Calculated properties

formula & space group & theory & result \\
\hline
Ra3AsI3 & I4132 & r2SCAN+rVV10 & ΔEf -1.77 eV atom⁻¹ \\
KFeTi2O6 & Amm2 & DFT-r2SCAN & cell volume per atom 13.3 A^3/atom \\